First-principles data

EAM (force field) run on Fe4PtNi3 (Cmmm), +2% uniaxial strain along [010] finished: average volume per atom = 11.5 Å³ per atom
GGA-PBE run on In3B2As5 (R3m) (remark: doubtful: it includes the strain energy of another functional's geometry) finished: formation energy = 0.20 eV per atom